- ordered RaI1.5Br0.5 [No. 12]: r2SCAN+rVV10 Bader partial charge averaged over Ra sites 1.58 e, Bader partial charge averaged over I sites -0.78 e, Bader partial charge averaged over Br sites -0.83 e
- CaAg4Cl6 [Cm]: r2SCAN+rVV10 shifted to the HSE06 gap direct absorption edge (α = 1 μm⁻¹) 3.74 eV, calculated absorption onset energy minus bandgap 0.57 eV, direct absorption edge (α = 10 μm⁻¹) 5.18 eV, α_direct at λ = 589 nm 0.00 per μm, theoretical maximum power conversion efficiency of a 0.5 μm thick solar cell from direct absorption 0.8 %
- MgTeO4 [No. 60]: r2SCAN+SOC r2SCAN gap with SOC 2.75 eV
- Co5In6 [Immm]: r2SCAN modulus of rigidity (G) 59.3 GPa, modulus of elasticity 148 GPa, ν 0.25, volumetric mass density 9.05 g/cm3, inverse volume compressibility 98.9 GPa, universal anisotropy index A^U 0.20
- Sc2MgRuC [No. 123], 99Ru Mössbauer resonance: r2SCAN ruthenium isomer shift referenced to metallic ruthenium -0.03 mm/s, Ru quadrupole interaction eQV_zz -1.49 mm/s, electric field gradient Vzz at Ru -19.2 ×10²¹ V/m², (Vxx − Vyy)/Vzz at the Ru site 0.00
- Lu4Hf3O12 [No. 2]: r2SCAN C11 292 GPa, C12 144 GPa, C13 136 GPa, C22 317 GPa, C23 120 GPa, C33 245 GPa
- SrMn4F12 [No. 229]: r2SCAN+U L* (CIELAB colour) 45, a* value 52, b* value 75, C* 91
- Y5Ru2Te2 [Cmce]: r2SCAN+rVV10 nearest-neighbour spacing d(Ru–Ru) 2.59 Å, Y–Ru nearest-neighbor distance 2.90 Å, Y–Te nearest-neighbor distance 3.20 Å
- Ti4O [No. 47]: r2SCAN R(450 nm) 54 %, R(550 nm) 58 %, R(633 nm) 58 %, R(650 nm) 58 %
- BaPaO3 [No. 221]: r2SCAN maximum integrated spin magnetization within an atomic sphere 0.73 μ_B
- CuAgAuZn [No. 216]: r2SCAN V/N 14.9 Å^3/atom
- Sr2Ag3InAl4 [No. 115]: r2SCAN R(450 nm) 47 %, R(550 nm) 63 %, R(633 nm) 64 %, R(650 nm) 63 %
- Rb3AmV2O8 [P-3m1]: r2SCAN E_form -2.66 eV atom⁻¹
- TlBiCdF6 [No. 163]: r2SCAN E_hull 95 meV/atom, energy of cohesion 3.52 eV atom⁻¹, volumetric mass density 5.89 g/cm3, ΔHf (incl. SOC) -2.245 eV atom⁻¹
- ZnGa6Sn [No. 2]: r2SCAN C11 112 GPa, C12 36.5 GPa, C13 52.2 GPa, C22 96.4 GPa, C23 42.2 GPa, C33 72.4 GPa
- C12H18IN [No. 4]: r2SCAN+rVV10 shifted to the HSE06 gap principal refractive index at 589 nm (axis inclined 22° to c) 1.64, refractive index at 589 nm for light polarized along b 1.82, refractive index at 589 nm in a direction 29° from the a axis 1.83